- AlP, (110) slab, about 10 Å thick: PBE CBM depth below vacuum 4.73 eV
- ZrHf2Se3S3, two-dimensional (2D) nanosheet: PBEsol CBM depth below vacuum 5.17 eV
- 1T-HfSe2 [No. 164], two-dimensional (2D) nanosheet, 4 layers: LAK CBM depth below vacuum 4.95 eV
- InCuP2Se6 [No. 163], two-dimensional (2D) nanosheet, 1 layer: PBEsol+D3(BJ) CBM depth below vacuum 4.38 eV